{"compound": "C1 Ge1 Si2", "space_group": "P3m1, no. 156", "method": "PET-OMAD-S (machine-learned potential)", "average volume per atom [Å3/atom]": 15.0}
{"compound": "Au1 Cu1 Hf4", "space_group": "C2/m, no. 12", "method": "PBE", "enthalpy of formation [eV/atom]": -0.30}
{"compound": "F1 Li2 (11-20)", "space_group": "P-3m1, no. 164", "system": "t_film = 4.3 Å", "method": "RPBE", "vacuum work function [eV]": 2.57}
{"compound": "4H-silicon carbide", "system": "substitutional gallium impurity at the silicon site (Ga_Si) (site 1 of 2), 1 out of 16", "expt.": "undoped SiC (4H, P63mc): band gap 3.3 eV (approximate)", "method": "r2SCAN+D3(BJ)-ATM", "calculated max. energy gap near E_F [eV]": 2.306, "calculated HOMO-LUMO gap [eV]": 0.000}
{"compound": "Ag1 Al5 Cu4 (010)", "space_group": "Cm, no. 8", "system": "t_film = 8.2 Å", "method": "PBEsol+D3(BJ)", "calculated E_gap [eV]": 0.00}
{"compound": "C1 Cr1 N1 Ti1 (11-20)", "space_group": "R3m, no. 160", "system": "t_film = 7.4 Å", "method": "PBEsol", "remark": "not the ground state", "net magnetic moment μ [Bohr magnetons per atom]": 0.19}
{"compound": "SnPbGe2", "space_group": "Pm", "method": "LDA", "average volume per atom [Å3/atom]": 28.1}
{"compound": "Sn6C5Ge", "space_group": "P3m1", "system": "Ga substituting for Sn (site 2 of 6), 1 in 18", "method": "r²SCAN", "substitutional energy [eV]": -1.81}
{"compound": "MnS2", "space_group": "Pa-3", "system": "(001) surface, 10.9 Å film", "method": "PBEsol", "net magnetic moment μ [Bohr magnetons per atom]": 0.63}
{"compound": "C2 K2 Pt1 (11-20)", "space_group": "P-3m1, no. 164", "system": "t_film = 5.1 Å", "method": "vdW-DF-C09", "IP [eV]": 1.05}
{"compound": "R8 germanium (11-20)", "system": "6.2 Å film with H-terminated surfaces", "method": "PBE", "IP [eV]": 4.81}
{"compound": "cobalt monoboride (001)", "space_group": "Pnma, no. 62", "system": "t_film = 7.8 Å", "method": "PBE", "vacuum work function [eV]": 5.07}
{"compound": "Hf2Nb3WN6", "space_group": "P3m1", "system": "V substituting for W, 1 in 4", "method": "MACE-MPA-0 (machine-learned potential)", "substitutional energy [eV]": -1.76}
{"compound": "Cu1 Ni1 Ti1 Zn1", "space_group": "P4mm, no. 99", "method": "PBE", "length of lattice vector a [Å]": 3.050, "cell length c [Å]": 5.811}
{"compound": "Mn1 Si4 V1 (100)", "space_group": "C2/m, no. 12", "system": "t_film = 7.5 Å", "method": "PBEsol", "remark": "doubtful", "surface formation energy [J m⁻²]": 2.31}
{"compound": "Al1 Ga1 O3 (11-20)", "space_group": "R3c, no. 161", "system": "t_film = 7.4 Å", "method": "PBE", "electron affinity χ [eV]": 4.86}
{"compound": "Bi1 Sb3 Te6", "space_group": "Cm, no. 8", "system": "neutral oxygen at an interstitial site (O_i), 30-site supercell, all Δμ = 0 relative to the elemental phases", "method": "PBE+D3", "formation enthalpy [eV]": -0.36}
{"compound": "La1 Pd2 Zn1", "space_group": "P63/mmc, no. 194", "system": "neutral missing zinc atom (V_Zn), 32-site supercell, all Δμ = 0 relative to the elemental phases", "method": "PBE", "remark": "doubtful: it includes the strain energy of another functional's geometry", "formation enthalpy [eV]": 1.52}
{"compound": "Mo1 Se4 W1", "space_group": "Pmma, no. 51", "method": "optB88-vdW", "remark": "doubtful", "electron effective mass [m0]": 0.64}
{"compound": "t-zirconia (100)", "system": "t_film = 14.3 Å", "method": "PBEsol", "remark": "doubtful: the cells may differ in a second way, such as a distortion that only some of them made, so their differences needn't come from the stated change", "IP [eV]": 5.79}
{"compound": "InGa3Se2S2", "space_group": "P3m1", "method": "PBE+D3(BJ)", "calculated max. energy gap near E_F [eV]": 0.940, "calculated HOMO-LUMO gap [eV]": 0.940}
{"compound": "chalcopyrite magnesium silicon arsenide (110)", "space_group": "I-42d, no. 122", "system": "t_film = 8.4 Å", "method": "r²SCAN", "remark": "doubtful: it includes the strain energy of another functional's geometry", "surface formation energy [J m⁻²]": 0.75}
{"compound": "Li3ZnSn", "space_group": "R3m", "system": "(11-20) surface, 9.1 Å film", "method": "SevenNet-0 (machine-learned potential)", "surface formation energy [J m⁻²]": 0.53}
{"compound": "Au2 Bi1 Sn1", "space_group": "P-6m2, no. 187", "method": "AM05", "electronic density of states near the Fermi level (within about 0.4 eV) [states/eV per atom]": 0.409}